transition state of the second step of aqueous silicon–nitrogen bond cleavage by OH⁻ in the silicon nitride model compound Si(NH2)3–NHSiH3, 3 further explicit waters, etchant at 1 mol/L, associative path; at this point: H transfer / B3LYP-D4/C-PCM / Si-N distance (bond to the leaving group) 2.021 Å / magnitude of the imaginary frequency 1004 cm-1
bare Cu(111), ordered monolayer of the thiol C18H38S (R-SH → RS* + ½ H2, R = octadecyl), 3.64 molecules per nm², 1 per cell / rev-vdW-DF2 (remark: this kind of calculation missed its lab check; without the metal adatoms that real thiolates bind; such changes were mostly too negative) / change in work function on coating -1.01 eV
HCN adsorbed on the Si-terminated (112) surface of tetragonal MoSi2 / RPBE//rev-vdW-DF2 (remark: the same calculation in rev-vdW-DF2 missed its lab check; the surface itself rearranges) / adsorption energy (negative if bound) -0.89 eV / formation energy (against CH4(g), NH3(g) and H2(g)) 2.31 eV
the gas-phase ion-pair formation e⁻ + Si(vinyl)4 → Si(vinyl)3⁺ + C2H3⁻ + e⁻ / PBE0-D3(BJ)//ωB97X-D3(BJ) (remark: not checked against measurements) / thermochemical threshold energy at 0 K 9.47 eV
vacancy-compensated Lu-doped HfO2 (monoclinic, P21/c) with 12.5% Lu on cation sites and 3.12% vacancies on O sites, zero stress, one Hf28Lu4O62 special quasirandom structure (SQS) / r2SCAN+rVV10 (remark: not checked against measurements) / energy relative to the polar Pca21 phase -26.0 meV per formula unit
W_Ti substitutional defect in amorphous Ti35Al15N50, averaged over the different sites / PBEsol on r2SCAN geometries (remark: not checked against measurements; a learned potential made the glass) / substitution energy (against bulk W and bulk Ti) 2.63 eV
adlayer of atomic Si on Si-terminated HfSi(210) (axes b < c < a), cell cross-section 1.07 nm^2 / RPBE//rev-vdW-DF2 (remark: not checked against measurements) / mean formation energy per adsorbate (0.9 per nm², against SiH4(g) and H2(g)) 0.17 eV / mean formation energy per adsorbate (15.0 per nm², against SiH4(g) and H2(g)) -0.03 eV / mean formation energy per adsorbate (16.8 per nm², against SiH4(g) and H2(g)) 0.10 eV / mean formation energy per adsorbate (18.7 per nm², against SiH4(g) and H2(g)) 0.20 eV
gaseous TaFCl3, name: trichlorofluorotantalum / binary-encounter-Bethe (BEB) theory on Hartree-Fock orbitals with an ωB97M-V threshold (remark: not checked against measurements; Hartree-Fock's electronic state may differ from DFT's) / peak total electron-impact ionization cross section 13.4 Å² / electron energy at the peak of the ionization cross section 78 eV
ZrO2 (polar orthorhombic, No. 29) doped with In and Nb on 6.25% and 6.25% of the cation sites respectively, at zero stress, single quasirandom Zr28In2Nb2O64 supercell without domain walls, tensor axes: 1 long axis, 3 along P (P = 0 in fluorite) / r2SCAN+rVV10 (remark: not checked against measurements) / elastic constant C11 350 GPa / elastic constant C22 378 GPa / elastic constant C33 366 GPa / elastic constant C23 125 GPa / elastic constant C13 101 GPa / elastic constant C12 137 GPa
CH2C(CH)CH2* → CH2CCH2* + CH* on Al/Ir-terminated IrAl(110) / harmonic transition-state theory on optB88-vdW//rev-vdW-DF2 (remark: the same calculation in rev-vdW-DF2 missed its lab check on barriers) / log10 of the forward rate constant in s⁻¹ (200 °C) 7.0 / log10 of the forward rate constant in s⁻¹ (300 °C) 8.2 / log10 of the forward rate constant in s⁻¹ (400 °C) 9.0 / log10 of the backward rate constant in s⁻¹ (300 °C, per site at unit coverages) 8.9
the gas-phase dissociation AlHMe → AlMe + H / CCSD(T)//ωB97X-D3(BJ) (remark: not checked against measurements) / bond dissociation energy at 0 K 1.93 eV
amorphous In-Zn oxide (In:Zn = 1:2), O atom (bonded to 3 In and 1 Zn; 3.27 Å from the defect) at an O vacancy (charge 0; the missing O was bonded to 1 In and 3 Zn; nearest metals In at 1.3 Å, Zn at 1.7 Å, Zn at 2.4 Å, Zn at 2.6 Å and Zn at 3.5 Å) / r²SCAN (remark: such values missed their lab check; a learned potential made the glass) / quadrupole coupling C_Q of ¹⁷O -1.42 MHz / field-gradient asymmetry η 0.55